Computed values

GGA-PBEsol predicts that TiMn2NbO8 (space group Cmmm, #65) (remark: not the ground state) has a net magnetic moment of 0.51 μB per atom. r²SCAN predicts that MnPtPd2Ni4 (space group P4mm, #99) has a net magnetic moment of 1.01 μB per atom.